First-principles data

GGA-PBEsol run on CuAl2 (copper dialuminide) (I4/mcm, #140), randomly distributed O interstitials, 11.9 per 100 lattice sites (remark: a cell changed shape, which a film might not allow) finished: root mean square deviation (RMSD) of atomic positions from the lattice sites = 0.10 angstrom, largest principal strain against the perfect crystal at equal volume (in any cell, uncertain by up to 2 points) = 3.6 %, average interstitial–Al coordination number = 4
rev-vdW-DF2//r²SCAN+rVV10 run on bare W(110), reaction Hf(OtBu)4 → C16H35HfO4* + H* (by C-H scission; Hf(OtBu)4 = tetrakis(tert-butoxo)hafnium) at a full inhibitor layer of butanethiol (bound by BuSH → C4H9* + S* + ½ H2; 2.7 per nm²), 1.48 nm² cell (remark: not checked against measurements; an unconfirmed saddle; the inhibitors move aside, over an unknown barrier) finished: ETS relative to the separated reactants = 0.95 eV, surface reaction barrier starting from the adsorbed state = 1.75 eV, ΔETS, inhibited minus uninhibited surface, each at its best site = 3.18 eV
a collision-limit estimate on r²SCAN-D4//PBE0-D3(BJ) run on gas-phase reaction AsH2(iBu) → AsH2 + iBu (remark: not checked against measurements) finished: log10 of an upper bound on the high-pressure rate constant in s⁻¹ at 200 °C = -6.7, log10 of an upper bound on the high-pressure rate constant in s⁻¹ at 300 °C = -2.2, log10 of an upper bound on the high-pressure rate constant in s⁻¹ at 400 °C = 1.0
r²SCAN+rVV10 run on a-SiCN:H with 39 at.% H (modeled as Si36N22C28H54), reaction Si-N + HF → Si-F + H-N of one molecule with one Si-N bond, at one 1.76 Å bond picked for a low transition state, with the attacked Si bonded to 1 H, 1 N and 2 C, and the leaving N to 3 Si at angles of 106° and 117° to the bond, before the molecule comes (remark: the glass is a bond-switching model) finished: Bader charge on Si at the site of attack = 2.83 e, QTAIM charge of the leaving N atom = -2.31 e
r²SCAN+rVV10 run on 2H-tungsten diselenide, substitutional Ba impurity at the W site (Ba_W) (remark: this charge state isn't settled) finished: Ba–Se nearest-neighbour bond length for charge 0 = 2.82 angstrom, Ba displacement from the ideal lattice site, charge state 0 = 0.36 angstrom
HSE06 on r²SCAN geometries run on Si-doped GaN (P63mc, 2.78% of N sites substituted, 1.2×10²¹ cm⁻³), periodic array of neutral dopants, at the undoped r2SCAN lattice, no spin-orbit coupling (remark: not checked against measurements; the valence band edge is ill-defined) finished: computed mean energy of the second-lowest minority-spin impurity band in the gap (above the valence band edge) = 1.23 eV, computed bottom of the second-lowest minority-spin impurity band in the gap (above the valence band edge) = 1.01 eV, computed top of the second-lowest minority-spin impurity band in the gap (above the valence band edge) = 1.90 eV, filling of the second-lowest minority-spin impurity band in the gap = 75 %, share on Si of the second-lowest minority-spin impurity band in the gap = 25 %, neighbor-atom character around Si of the second-lowest in-gap impurity band in the minority-spin channel = 33 %
r²SCAN+rVV10 run on amorphous Si3N4 with NH2 and NH surface densities of 4.3 and 4.3 nm⁻², respectively, surface N atom (bonded to H and Si, and to C of the adsorbate; 0.4 Å below the adsorbate-free surface's top heavy atom) beside reacted CO (inserted into a surface Si-N bond), coverage 0.86 per nm² (remark: one small patch, and a learned potential made the glass; the surface is metastable, as it has a lower form; other products may be lower) finished: bond distance R(N–H) = 1.01 angstrom, bond distance R(N–Si) = 1.77 angstrom, length of the N-C bond to the adsorbed species = 1.37 angstrom
PBE0-D3(BJ) run on gas-phase reaction Sn(NMe2)(OH)3 → Sn(OH)3 + NMe2 (remark: not checked against measurements) finished: enthalpy of bond dissociation at 298 K = 230.3 kJ mol⁻¹, entropy change of the reaction at 298 K and 1 bar = 188 J/(mol K)